Formula  System  Theory  Remark  Em (hop into adjacent Ni vacancy) [eV]
substitutional Nb on the Ni site in amorphous Ni₅₀Ta₅₀  mean over sites  r2SCAN  not checked against measurements; a learned potential made the glass; some hops end in hardly any well; only 1 site gave a value; sites were chosen for an easy hop of the host's atom  2.73